Simulation summary

formula & theory & remark & insulator density [g/cm³] & insulator's optical permittivity \\
\hline
a-In$_2$Si$_2$O$_7$/GaSb interface & r2SCAN & a learned potential made the glass; this method failed its lab check & 4.184 & 2.917 \\
a-Ga$_{0.6}$Si$_{0.4}$O$_{1.46}$N$_{0.16}$/4H-SiC interface & r2SCAN & a learned potential made the glass & 3.484 & 2.761 \\
a-Sc$_{0.7}$Ti$_{0.3}$O$_{1.65}$/4H-SiC interface & r2SCAN & a learned potential made the glass & 3.529 & 4.271 \\
a-ZrO$_{1.45}$N$_{0.36}$/Si interface & r2SCAN & a learned potential made the glass; this method failed its lab check & 5.311 & 5.245 \\
a-Ga$_{0.8}$Sc$_{0.2}$O$_{1.09}$N$_{0.27}$/GaN interface & r2SCAN & a learned potential made the glass & 4.756 & 3.915 \\
a-B$_{0.9}$Ba$_{0.1}$O$_{1.24}$N$_{0.14}$/Ga$_2$AsSb interface & r2SCAN & a learned potential made the glass; this method failed its lab check & 2.211 & 2.247 \\
a-BeZrO$_3$/GaN interface & r2SCAN & a learned potential made the glass & 4.418 & 3.886 \\
a-Ga$_{0.7}$Si$_{0.3}$O$_{1.65}$/InGaAs$_2$ interface & r2SCAN & a learned potential made the glass; this method failed its lab check & 3.774 & 2.767 \\